DFT results

Compound & Symmetry & Theory & Remark & Result \\
\hline
Rh3Cu & P4/mmm & DFT-PBEsol & - & elastic constant C33 317.9 GPa; elastic constant C44 163.8 GPa; Poisson's ratio (Hill average) 0.284; longitudinal speed of sound in a polycrystal 5.965 km/s; transverse speed of sound in a polycrystal 3.278 km/s; elastic Debye temperature 462.0 K \\
TlAlPAs & R3m & DFT-PBEsol & - & bulk modulus 63 GPa \\
RbPSSe2 & Immm & DFT-HSE06 & without LO-TO splitting & top optical phonon 532 cm-1 \\
Ta2O5 & Pmmn & DFT-PBEsol & without LO-TO splitting & top optical phonon 996 cm-1 \\